r²SCAN0 predicts that AsClFe (space group Pmn21) (at 2.5 GPa) has a computed band gap of 2.34 eV.
PBE gives CsF6NiRb (space group F-43m) a formation energy of -2.23 eV/atom.
PBEsol predicts that HfSi6W2 (space group C222) has a volume of 14.1 Å³/atom.
PBE+D3(BJ) gives GaS (space group R3m) a lowest optical phonon at the zone centre (negative if imaginary) of 71.57 cm⁻¹.
optB86b-vdW gives Re2S3Se (space group P3m1) (remark: doubtful: it includes the strain energy of another functional's geometry) a formation energy of -0.33 eV/atom.
PBE gives Al2As2In2PSb (space group C2) (on the lattice of In2Ga2PSbAs2) a mean distance to the nearest neighbour of 2.511 Å and a mean distance from the Al site to its 4 nearest neighbours of 2.521 Å.
PBE predicts that rock salt SeY (-2% biaxial strain in the (001) plane) (remark: without LO-TO splitting) has a highest zone-center phonon of 225 cm-1.
r2SCAN gives SbNbO4 (space group Pna21) (+1% biaxial strain in the (001) plane, other dimensions held) a mean distance to the nearest neighbour of 1.924 Å, a shortest distance from Sb to its first shell of neighbours of 2.021 Å and a longest distance from Sb to its first shell of neighbours of 2.634 Å.
HSE06@PBE predicts that O4SiSn (space group P2) has a computed band gap of 4.43 eV.
rigid-ion Morse (force field) predicts that GeO8Si3 (space group Pmmm) (-0.5% uniaxial strain along [001]) has an energy relative to the unstrained cell of 0.298 meV/atom and a uniaxial stress, positive in tension of -2.236 GPa.
LDA gives LiMoO5P (space group Pnma) a lattice constant a of 7.288 Å, a lattice constant b of 6.506 Å, a lattice constant c of 7.258 Å, a density of 4.128 g/cm³, a mean distance to the nearest neighbour of 1.680 Å and a shortest distance from Mo to its first shell of neighbours of 1.885 Å.
AM05 predicts that LiPdGa2 (space group Fm-3m) (+1.6% biaxial strain in the (001) plane) has a lowest optical phonon at the zone centre (negative if imaginary) of 135.3 cm⁻¹.
GW (G₀W₀@PBEsol) gives cubic perovskite O3SrTi (on the lattice of BaTiO3) a computed smallest direct gap of 3.577 eV. When unstrained O3SrTi (cubic perovskite, Pm-3m) is measured, the smallest direct gap is 3.75 eV (Γ-Γ).
GW (G₀W₀@PBE) gives ScGa2AlO6 (space group R3) (-2.25% biaxial strain in the (0001) plane) a computed band gap of 6.52 eV.
MACE-MPA-0 (machine-learned potential) predicts that Al2BaO6Sn (space group I-42m) has a formation energy of -2.44 eV/atom.
PBEsol predicts that Co2FeNi (space group P4mm) has a density of states within about 0.2 eV of the Fermi level of 0.859 states/eV per atom, a mean Fermi velocity of 3.286 10⁵ m/s, a spin polarisation near the Fermi level of -58.83 % and a largest spin moment on one atom of 2.641 μB.